Computed values

r2SCAN molecular dynamics run on free sheet of graphene, one impact of a neutral 5 eV Cl atom, incident along the normal, on a line that passes 1.10 Å from C at the top and 1.11 Å from C at the top, slab at 0 K (remark: an atom too slow to escape was removed all the same; one trajectory, not a mean) finished: final KE of the retained atoms (t = 156 fs) = 2.95 eV, ΔE_pot(t_end = 156 fs) = 1.69 eV, cumulative energy removed by heat-bath damping at the end of the run (t = 156 fs) = 0.23 eV
r2SCAN molecular dynamics run on fluorinated m-HfO₂(1̄11) (18.3 F/nm²), one impact of a neutral 25 eV Xe atom, normal incidence, aimed 0.1 Å from the highest Hf atom, on a line passing 0.54 Å from an F 1.8 Å above the top and 0.10 Å from an Hf at the top, slab at 0 K (remark: the total energy wasn't well conserved; one trajectory, not a mean) finished: final KE of the retained atoms (t = 426 fs) = 6.82 eV, ΔE_pot(t_end = 426 fs) = 7.79 eV, cumulative energy removed by heat-bath damping at the end of the run (t = 426 fs) = 9.76 eV